With r2SCAN-D4//ωB97X-D3(BJ), we obtain for the gas-phase addition RuOF4 + N2H4 → Ru(NH2NH)(OH)F4 (remark: not checked against measurements) a ΔH‡ (298 K, triplet path, vs. separated reactants) of -2.3 kJ mol⁻¹.

With optB88-vdW on rev-vdW-DF2 geometries, we obtain for an ordered monolayer of the thiol C8H18S (R-SH → RS* + ½ H2, R = octyl) on pristine ZrN(100) (4.77 molecules per square nanometre, with 1 in the computational cell) (remark: this kind of calculation missed its lab check; such changes were mostly too negative; noisy by about 0.05 eV) a ΔΦ of 0.94 eV.